Compound  Space group  Functional  Result
monoclinic Ga₄Hf₃Mn₂  C2/m  r²SCAN  average atomic basin volume of hafnium from Bader analysis 15.5 Å³; average atomic basin volume of manganese from Bader analysis 15.1 Å³; average atomic basin volume of gallium from Bader analysis 19.0 Å³
tetragonal Co₂IrNi₉  P4/mmm  r²SCAN  average atomic basin volume of cobalt from Bader analysis 10.4 Å³; average atomic basin volume of nickel from Bader analysis 10.5 Å³; average atomic basin volume of iridium from Bader analysis 16.1 Å³
Tl3La3HfSe8  R-3m  r2SCAN+rVV10  average atomic basin volume of thallium from Bader analysis 32.1 Å³; average atomic basin volume of lanthanum from Bader analysis 22.3 Å³; average atomic basin volume of hafnium from Bader analysis 13.8 Å³; average atomic basin volume of selenium from Bader analysis 36.3 Å³
Mo2NiB2  P4/mbm  r²SCAN  average atomic basin volume of molybdenum from Bader analysis 12.2 Å³; average atomic basin volume of nickel from Bader analysis 10.4 Å³; average atomic basin volume of boron from Bader analysis 8.3 Å³
ZrIr5P  P4/mmm  r²SCAN  average atomic basin volume of zirconium from Bader analysis 10.8 Å³; average atomic basin volume of iridium from Bader analysis 16.7 Å³; average atomic basin volume of phosphorus from Bader analysis 10.6 Å³
monoclinic C₁₇H₁₂BrCl₄NO₂  P2₁  r2SCAN+rVV10  average atomic basin volume of carbon from Bader analysis 9.3 Å³; average atomic basin volume of hydrogen from Bader analysis 6.3 Å³; average atomic basin volume of oxygen from Bader analysis 15.4 Å³; average atomic basin volume of nitrogen from Bader analysis 15.9 Å³; average atomic basin volume of bromine from Bader analysis 36.8 Å³; average atomic basin volume of chlorine from Bader analysis 29.2 Å³
orthorhombic Al₂Ga₃Y₃  Cmcm  r²SCAN  average atomic basin volume of yttrium from Bader analysis 17.6 Å³; average atomic basin volume of gallium from Bader analysis 28.2 Å³; average atomic basin volume of aluminum from Bader analysis 16.4 Å³
tetragonal MnPt₂Zn  I4/mmm  r²SCAN  average atomic basin volume of manganese from Bader analysis 9.9 Å³; average atomic basin volume of platinum from Bader analysis 18.7 Å³; average atomic basin volume of zinc from Bader analysis 10.5 Å³
CaYCu2Si2  P-3m1  r²SCAN  average atomic basin volume of calcium from Bader analysis 14.0 Å³; average atomic basin volume of yttrium from Bader analysis 15.4 Å³; average atomic basin volume of copper from Bader analysis 18.7 Å³; average atomic basin volume of silicon from Bader analysis 24.8 Å³
tetragonal PdPt₁₄W  P4/mmm  r²SCAN  average atomic basin volume of tungsten from Bader analysis 12.3 Å³; average atomic basin volume of palladium from Bader analysis 13.3 Å³; average atomic basin volume of platinum from Bader analysis 15.6 Å³
trigonal Ag₃In₂SbSe₆  P3̄m1  r²SCAN  average atomic basin volume of silver from Bader analysis 19.4 Å³; average atomic basin volume of indium from Bader analysis 17.3 Å³; average atomic basin volume of antimony from Bader analysis 21.9 Å³; average atomic basin volume of selenium from Bader analysis 26.7 Å³
tetragonal Cu₂MnPd  P4/mmm  r²SCAN  average atomic basin volume of manganese from Bader analysis 11.1 Å³; average atomic basin volume of palladium from Bader analysis 16.9 Å³; average atomic basin volume of copper from Bader analysis 12.4 Å³